Simulation summary

At the LDA level, rutile TiO₂ with 1 Ti replaced by La and 1 by Ta in a supercell of 16 formula units (most stable configuration found, cell and ions fully relaxed, P1 symmetry, ideal rutile axes (a ≤ b)) (remark: the same calculation in r2SCAN+rVV10 missed its lab check; the rutile cell is partly reconstructed; the rutile cell can't hold a distortion that may lower it; the cell is polar, so this may be a frozen ferroelectric's response; undoped rutile TiO2 comes out much too soft) shows a soft-mode fraction of the ionic dielectric constant along b of 0.21.

At the HSE06 level, P on Si's site next to a vacancy of N in β-Si3N4 in P63/m (on the N site with 3 Si neighbours at a mean 1.74 Å, net spin 0 μB at charge 0 and 1 μB at charge -1) (remark: one charge is never the lowest (negative U); such barriers missed their lab check, and real ones can be far lower) shows a Marcus electron-capture barrier, q = 0 of 0.05 eV and a Marcus hole-capture barrier, q = -1 of 2.47 eV.

According to RPBE//r2SCAN+rVV10, the reaction Mg* + Cl* + Htfac(g) → Mg(tfac)* + HCl(g) (tfac = trifluoroacetylacetonate) at a top Mg atom (originally bonded to 5 Cl) on MgCl₂(10-14) (1.56 nm² surface cell) (remark: not checked against measurements) has a reaction energy for uptake of the ligand of 0.42 eV.

According to harmonic transition-state theory on rev-vdW-DF2, dissociation of adsorbed Rh(cyclo[C(CHCH₃)CHCHCHCH]) into Rh* and cyclo[C(CHCH₃)CHCHCHCH]* on Rh(100) (remark: this method missed its lab check on barriers; DFT didn't follow the whole path) has a log10 of the reverse reaction rate per site in s⁻¹ at unit coverages and 300 °C of 6.6.

At the HSE06 level, the (V_Al–Be_Al) defect complex in wurtzite AlN (lowest-energy structure taken separately for each charge) (remark: the spin is unsure; not checked against measurements) shows a change in defect formation energy at -1.5% volumetric strain under hydrostatic deformation, charge state 0 of 31 meV, a change in defect formation energy at +1.5% volumetric strain under hydrostatic deformation, charge state 0 of -47 meV, a change in defect formation energy at -2% biaxial strain in the (001) plane for charge state 0 of -73 meV, a change in defect formation energy at +2% biaxial strain in the (001) plane for charge state 0 of -82 meV, a formation energy at -1% strain under [100] uniaxial stress relative to the unstrained crystal, charge state 0, energetically most favourable orientation of -9 meV and a formation energy at +1% strain under [100] uniaxial stress relative to the unstrained crystal, charge state 0, energetically most favourable orientation of -8 meV.

According to HSE06, a Ru_Sn center in cassiterite (SnO₂) (charge +1, spin 3/2, about D2h symmetry) has a total spin population on the O atoms of 0.79 electrons, a total spin population on the Ru atoms of 2.17 electrons and a total spin population on the Sn atoms of 0.04 electrons.

At the TASK on r2SCAN geometries level, Nb-doped β-Ga₂O₃ (C2/m, 1.67% of Ga sites substituted, 6.3×10²⁰ cm⁻³) (periodic supercell, dopant charge state q = 0, site next to 6 O, undoped r2SCAN cell parameters, site point group m, SOC not included) (remark: not checked against measurements; dopant states pin the Fermi level, so the carrier count is an estimate) shows a computed average majority-spin Nb d-level energy in the gap above the valence-band edge of 3.79 eV, a computed low-energy edge of the majority-spin niobium d level in the forbidden gap, referenced to the valence band top of 3.78 eV, a computed maximum energy of the majority-spin Nb d-derived gap states above the VBM of 3.79 eV, a filling of the majority-spin Nb d level in the gap of 100 % and a localisation on the Nb atom of the majority-spin in-gap Nb d band of 81 %.

According to r²SCAN, the (Hᵢ–Si_Ga) defect complex in zinc-blende GaP (charge 0, atom: Si with 1 H at 1.54 Å and 4 P at 2.28 to 2.61 Å, part of the defect) has a Si Bader charge q (ground state) of 2.05 e.

According to RPBE//r2SCAN+rVV10, the etch step (*NH)SiF3 + HF(g) + H2O(g) → *NH2 + H2O(g) + SiF4(g) (HF breaking the last Si-N back bond, with H2O as the proton's relay) on low-cristobalite SiO₂(101) carrying 4.9 single silanol (≡Si–OH) sites per nm² (1.63 nm² surface cell) (remark: r2SCAN+rVV10 missed its lab check on barriers; a lower path may exist; the reference surface relaxed to a lower form) has a transition-state energy relative to the separated reactants of 0.41 eV.

At the r²SCAN level, an O atom (bonded to 1 In and 2 Ga; 2.86 Å from the defect) at interstitial H (charge -1; as H on metal; nearest metals Ga at 1.6 Å, Ga at 2.2 Å, Ga at 2.6 Å, In at 2.8 Å and Ga at 3.1 Å) in amorphous InGaO_x (In/Ga = 1/2) (remark: such values missed their lab check; a learned potential made the glass; usually not the lowest form at this charge) shows an electric quadrupole coupling constant C_Q of the O-17 nucleus of 4.21 MHz and a η (EFG) of 0.36.

At the LAK on r2SCAN geometries level, an O atom (bonded to 2 In, 1 Ga and 1 Zn; 2.62 Å from the defect) at interstitial H (charge -1; as H on metal; nearest metals Ga at 1.8 Å, In at 1.9 Å, Zn at 3.0 Å, In at 3.4 Å and In at 3.4 Å) in amorphous In-Ga-Zn oxide (In:Ga:Zn = 3:1:1) (remark: such values missed their lab check; a learned potential made the glass; usually not the lowest form at this charge) shows an electric quadrupole coupling constant C_Q of the O-17 nucleus of 1.89 MHz.

At the LAK with a full core hole on r2SCAN geometries level, an O atom (neighbours Ga at 1.86 Å (which has 4 O), Ga at 1.86 Å (5 O), In at 2.25 Å (6 O)) in amorphous multicomponent oxide with In, Ga and Zn cations in a mole ratio of 1:2:1 (pristine, quenched model 7, 1 eV broadening, energies calibrated against the measured ZnO peak) (remark: not checked against measurements; a learned potential made the glass) shows an O K-edge σ_abs at peak 1 of 2 of 1.03 Mb and an O K-edge XAS peak cross-section (peak 2 of 2) of 0.97 Mb.

According to r²SCAN, F occupying an off-center position inside the Ru vacancy in cubic RuAl in Pm-3m (CsCl-type, supercell with 108 lattice sites) (remark: not checked against measurements) has a site-preference energy vs. off-center F in an Al vacancy, Ru-rich limit of 2.10 eV and a site preference energy relative to interstitial F, in the Ru-rich limit of 1.23 eV.

At the HSE06 on r2SCAN geometries level, an O atom (bonded to 2 In and 2 Zn; 2.52 Å from the defect) at interstitial H (charge -1; as H on metal; nearest metals In at 1.8 Å, In at 2.1 Å, In at 2.4 Å, Zn at 3.0 Å and Zn at 3.1 Å) in amorphous In-Zn oxide (In:Zn = 2:1) (remark: such values missed their lab check; a learned potential made the glass; usually not the lowest form at this charge) shows an electric quadrupole coupling constant C_Q of the O-17 nucleus of 3.80 MHz.

According to DD-r2SCAN, the (N_As–Cu_Ga) defect complex in zinc-blende GaAs (lowest-energy structure taken separately for each charge) (remark: the spin is unsure) has a transition level ε(0/−1) measured from the VBM of 0.18 eV, a shift per unit pressure of the (0/-1) defect level measured from the valence band edge, E_T − E_V of -1 meV/GPa and a rate of change with pressure of E_C − E_T for the (0/-1) level of 114 meV/GPa.

According to HSE06, the (V_C–F_C) defect complex in 4H-SiC (on two quasi-cubic C lattice sites, total spin moment 1 μB in the +2 charge state and 0 μB in the +1 charge state, a metastable rather than ground state in the +1 charge state) (remark: such values missed their lab check) has a PL FWHM (0 K, electron capture, initial charge +2) of 0.41 eV and an emission FWHM at 0 K for hole capture in charge state +1 of 0.39 eV.

At the one-shot HSE06 on r2SCAN+rVV10 orbitals and geometries level, a substrate-free (11-20) slab of 8 cation planes cut from hexagonal La₂O₃ (space group P-3m1) (indices for (a, b, c) = (3.9, 3.9, 6.1) Å, 2 HF(ads) per 41 Å² on each side) (remark: this method missed its lab check; sensitive to the arrangement of H; the k-mesh can miss a band edge) shows a mean bulk-based ionization potential (IP) of the top and bottom surfaces of 5.89 eV.

At the r²SCAN level, an O atom (bonded to 1 In and 3 Zn; to 2 In and 2 Zn without the defect; 3.63 Å from the defect) at interstitial H (charge -1; as H on metal; nearest metals Zn at 1.7 Å, In at 1.9 Å, Zn at 2.7 Å, Zn at 2.8 Å and Zn at 3.0 Å) in amorphous In-Zn oxide (In:Zn = 1:5) (remark: not checked against measurements; a learned potential made the glass; usually not the lowest form at this charge; includes a lasting rearrangement of the glass; without the cell's charged background, about 0.2 eV higher per unit of positive charge; with the core hole its sign may differ) shows an initial-state O 1s core-level shift (CLS) from the mean O binding energy in the defect-free film of -0.52 eV and a defect-induced initial-state shift in the O 1s binding energy of the same atom of -0.32 eV.

According to rev-vdW-DF2, solid C14H29BN2 (SMILES C#CB(N(C(C)C)C(C)C)N(C(C)C)C(C)C) (molecular crystal, orthorhombic, Pbca, Z = 8) (remark: this method missed its lab check on differences between like compounds; this functional's sublimation energies depend on the pseudopotentials) has a vibrationless sublimation energy Δ_subE at 0 K of 103.4 kJ mol⁻¹, a ΔH_subl at 298 K (est., static energy less 2RT) of 98.4 kJ mol⁻¹, an E_coh (relative to isolated molecules at the in-crystal geometry) of 106.8 kJ mol⁻¹ and a negative of the monomer deformation energy in the crystal (−E_def) of -3.4 kJ mol⁻¹.

According to G0W0@ωB97X-D3(BJ)//ωB97X-D3(BJ), gaseous GeEtCl (name: chloro(ethyl)germanium) (remark: not checked against measurements) has an E_B of occupied level 9 (numbered from the HOMO, degenerate levels grouped) of 20.7 eV, an E_B of occupied level 10 (numbered from the HOMO, degenerate levels grouped) of 24.3 eV and an E_B of occupied level 11 (numbered from the HOMO, degenerate levels grouped) of 24.6 eV.

At the PBEsol level, the band of the bend of OH bonded to two Al (the highest in wavenumber of 3 such; one mode per cell) at the reacting site after the step O-SiMe3* + Al2Me6 → O-Al2Me5* + SiMe4 (earlier: SiMe3(NMe2) binds at O-H and loses NMe2 as HNMe2) on (0001)-oriented α-Al₂O₃ with a hydroxylated surface (15.3 bridging OH sites/nm²) (cell area 1.4 nm²) (remark: not checked against measurements; the product may have lower forms) shows an absolute IR intensity A per cell (E-field perpendicular to the surface) of 1.8 km/mol.

At the r2SCAN+rVV10 level, a 4-atom Re cluster on monolayer h-BN (lowest flat-lying form) (remark: the flat form isn't level) shows a d_min(Re-Re) in the cluster of 2.25 angstrom, a shortest interatomic distance to N in the surface of 2.42 angstrom, a cluster net charge from Bader analysis of 0.18 e, a net spin magnetization of the cluster by Hirshfeld partitioning of 0.0 μB and an energy to detach the cluster from the support with its shape held frozen (positive if bound) of 1.39 eV.

According to r²SCAN, an O atom (bonded to 3 In and 1 Zn; 3.33 Å from the defect) at an O vacancy with one H 3.5 Å away (charge -1; as H on metal; the missing O was bonded to 2 In and 1 Ga; the metals nearest to the vacant site are In at 1.7 Å, In at 1.8 Å, In at 2.1 Å, In at 3.0 Å and In at 3.6 Å) in amorphous In-Ga-Zn oxide (In:Ga:Zn = 4:1:1) (remark: such values missed their lab check; a learned potential made the glass; it may ionize in a larger cell; metals trap two of the electrons, and in HSE06 such forms are almost never as stable as charge +1) has an electric quadrupole coupling constant C_Q of the O-17 nucleus of 3.08 MHz and a η (EFG) of 0.38.

At the HSE06 level, a C atom (bonded to 1 P at 1.80 Å and 3 Si at 1.90 to 1.94 Å; bonded to the added P; 1.3 Å into the 4H-SiC from the interface at the Si face (0001) of 4H-SiC) at a C dangling bond (backed by three C, a C on a Si site of the top layer) with P in place of the C (charge +1; spin moment 1 μB; 0.8 Å into the 4H-SiC from the interface at the Si face (0001) of 4H-SiC) in a stack of SiO₂ on the polar planes of SiC (4H polytype, model 4) (remark: one small model of the interface) shows a C IAO charge (ground state) of -1.02 e.

According to r²SCAN, the (Nᵢ–Si_Ga) defect complex in wurtzite GaN in P6₃mc (charge +1, Cs symmetry, local vibrational mode: the highest of 11, mainly a stretch of N-N) has a proportion of the vibrational mode's kinetic energy localised on the nitrogen of the defect of 0.56, a fractional contribution to the kinetic energy of the mode from one nitrogen atom located 1.35 Å from the defect nitrogen of 0.42 and an inclination to the c axis of the motion of the nitrogen atom in the defect of 36 deg.

At the HSE06 ΔSCF on r2SCAN+rVV10 geometries level, a surface Hf atom (bonded to 5 O, and to Cl of the adsorbate; 0.6 Å below the adsorbate-free surface's top heavy atom) beside intact adsorbed HfCl4 on pristine monoclinic HfO₂(001) (θ = 0.95 nm⁻²) (remark: its lab check passed, but had no case like this; the surface is metastable, as it has a lower form; partly dissociated, with a bond stretched by over 18%; a bond of the surface opens; less sure for a transition metal in a compound) shows a ΔBE(Hf 4f7/2) vs. the substrate peak of 0.23 eV.

According to r2SCAN+rVV10//rev-vdW-DF2, N₂ on ruthenium(0001) with a Me-amd precoverage of 3.1 per nm² (1.59 nm² cell, Me-amd: N,N'-dimethylacetamidinate) (remark: the same calculation in rev-vdW-DF2 missed its lab check on clean surfaces; the clean surface's cell may differ in width) has a change in adsorption energy relative to the clean surface (positive = weaker binding) of -0.09 eV.

According to LAK ΔSCF on r2SCAN geometries, an In atom (neighbours O at 2.01, 2.05, 2.07, 2.25 and 2.44 Å; nearest metal In at 3.06 Å; 2.28 Å from the defect) at an O vacancy (charge +2; the missing O was bonded to 3 In and 1 Ga; nearest metals In at 2.3 Å, In at 2.4 Å, Ga at 2.4 Å, In at 2.5 Å and Ga at 3.7 Å) in amorphous multicomponent oxide with In, Ga and Zn cations in a mole ratio of 3:2:1 (remark: not checked against measurements; a learned potential made the glass; without the cell's charged background, about 0.2 eV higher per unit of positive charge) has a ΔE_B(In 3d) with respect to the pristine-film In average of 0.50 eV.

According to binary-encounter-Bethe (BEB) theory on Hartree-Fock orbitals with an ωB97M-V threshold, gaseous YH(OiPr)2 (name: hydridodiisopropoxoyttrium) (remark: not checked against measurements) has a total cross section for ionization by electron impact at 70 eV of 23.1 Å², a total cross section for ionization by electron impact at 100 eV of 22.8 Å², a total cross section for ionization by electron impact at 200 eV of 18.4 Å², a total cross section for ionization by electron impact at 500 eV of 10.9 Å² and a total cross section for ionization by electron impact at 1000 eV of 6.66 Å².

According to r2SCAN+rVV10, a free-standing HfO₂ slab (parent phase: antipolar orthorhombic Pbca, orientation: (001), cation layers: 6) (indexed using lattice constants 10.0 × 5.2 × 5.0 Å, uncoated, 1 V_O and 2 Hf-site Y per lateral cell of 52 Å², dopants confined to the second cation plane from the top) (remark: this method missed its lab check; includes a lasting rearrangement of the host; includes a move of the O vacancy to the surface; includes a rearrangement of a face with the dopants in the middle) has an energy of segregation from the film centre (negative if exothermic) of -0.357 eV per Y.

At the r2SCAN+rVV10 level, a C atom (in CH3O; bonded to 3 H and O) of reacted MeOH (split into CH3O (on Ta) and H (on Ta)) on bare θ-TaN(0001), ending in Ta (θ = 1.12 nm⁻²) (remark: the surface is metastable, as it has a lower form; other products may be lower) shows a C-H bond distance of 1.09 angstrom, a C-O bond distance of 1.45 angstrom and a Δz above the uppermost heavy atom of the adsorbate-free surface of 2.8 angstrom.

According to LAK on r2SCAN geometries, germanium-doped cubic BN (space group F-43m), 1.56% N-site substitution, 1.3×10²¹ cm⁻³ (ordered doping, neutral 3m-symmetry centers, lattice parameters constrained to undoped r2SCAN values, excluding spin-orbit coupling) (remark: not checked against measurements; another form is close in energy, and other methods may prefer it) has a computed mean energy of the majority-spin Ge p level in the gap above the valence band edge of 1.67 eV, a computed lower band edge of the majority-spin Ge p defect band within the gap, above E_V of 1.32 eV, a computed upper edge of the majority-spin germanium p level in the band gap above the valence-band maximum of 1.99 eV, an occupation of the in-gap majority-spin Ge p state of 100 % and a share on Ge of the majority-spin Ge p level in the gap of 33 %.